DFT (r2SCAN) run on fcc Rh symmetric tilt Σ5 (210)/[001] GB with Ag solute, solute replacing Rh at 3.7 Å from the GB plane, coverage of 1 atom per 0.81 nm² (remark: this method missed its lab check) finished: segregation energy from a substitutional site in bulk Rh (negative if bound) = -0.11 eV